When a lead-for-zinc substitution (PbZn) in zinc oxide (charge +1, spin 1/2, about C3v symmetry, nucleus: Zn with 4 O at 1.94 to 2.00 Å, 3.34 Å from the atom with the most spin, mean of 6 alike) is calculated with DD-PBE0 on HSE06 geometries (remark: the isotropic part lacks core polarization), the isotropic ⁶⁷Zn hyperfine coupling a is -1.41 MHz and the axial ⁶⁷Zn hyperfine coupling b (A∥ = a + 2b) is 0.24 MHz.